First-principles data

crystal	case	method	remark	result
INT2 for Ga–Sb cleavage by HCl in the GaSb cluster model GaCl2(H2O)-SbH2 in aqueous solution	3 further explicit waters, etchant at 1 mol/L, its parts already together, a path on which the metal first binds the new group; at this point: with the bond whole and a new group other than water on the metal	B3LYP-D4/C-PCM	-	Ga-Sb distance (bond to the leaving group) 2.655 Å
non-crystalline In-Zn oxide of metal composition In:Zn = 1:5	Zn atom (bonded to 4 O; 2.99 Å from the defect) at an O vacancy holding one H (charge -1; as H on metal; the missing O was bonded to 1 In and 3 Zn; nearest metals Zn at 1.8 Å, Zn at 2.2 Å, In at 2.3 Å, Zn at 2.5 Å and Zn at 3.1 Å)	LAK on r2SCAN geometries	such values missed their lab check; a learned potential made the glass; it may ionize in a larger cell; metals trap two of the electrons, and in HSE06 such forms are almost never as stable as charge +1	quadrupole coupling C_Q of ⁶⁷Zn 26.0 MHz
thermal ALD of Ir on Ir(211) from Ir(CH2CHCH2)3, then O3	doses: 10 Pa for 2 s then 100 Pa for 10 s, with 5 s purges	a mean-field microkinetic model on optB88-vdW//rev-vdW-DF2 (worse than guessing on published processes)	this model missed its lab check; every site acts as a step edge in the model; the precursor already loosens a ligand as it lands; the model has no sink for the precursor's carbon, so any that stays limits growth; saturation is unsure, as dense layers rebuild the surface; the window has gaps; near this end, the cycles swing, perhaps falsely, and their mean is taken	lowest temperature of the ALD window (scanned from 50 to 400 °C) 250 °C
decomposition of adsorbed acetylacetonate to CH3C(O)CHC(CH2)O* and H* over Rh(211)	acac: acetylacetonate	RPBE//rev-vdW-DF2	not checked against measurements	reaction energy (each species adsorbed separately) 0.04 eV
amorphous Si36F8O68 representing fluorosilicate glass (SiOF) with 7 at.% F	one N2 molecule, at one supercell's bottleneck, with a closest N–F contact of 2.69 Å and its centre 2.49 Å from the nearest atom of the empty host	r2SCAN on r2SCAN+rVV10 geometries	not checked against measurements; the glass is a bond-switching model	barrier to permeation (highest point of the easiest path through the glass, relative to the free gas) 0.38 eV; barrier to diffusion (highest point of the easiest path through the glass, relative to the lowest site) 0.44 eV
the reaction Co(Me-amd)2* → Co(CH3NC(CH3)NCH2)(Me-amd)* + H* on Co/Si-terminated CoSi(100)	Me-amd: N,N'-dimethylacetamidinate	RPBE//rev-vdW-DF2	the barrier may be too low, as DFT didn't follow the whole path	activation barrier from the adsorbed reactant 1.04 eV; energy of the transition state relative to the gas-phase reactant -1.39 eV
gas-phase dissociative electron attachment e⁻ + RuCpMe(CO)2 → RuCpMe(CO)⁻ + CO	-	ωB97M-V//ωB97X-D3(BJ)	not checked against measurements	thermochemical threshold energy at 0 K 0.65 eV
sinoite (Si2N2O)	oxygen–silicon divacancy (V_{O}–V_{Si}), charge 0, spin 1, about C1 symmetry, nucleus: N with 2 Si at 1.65 to 1.66 Å, 3.04 Å from the atom with the most spin	HSE	the ground state is unsure	net p spin on the atom (in its PAW sphere) 0.141 electrons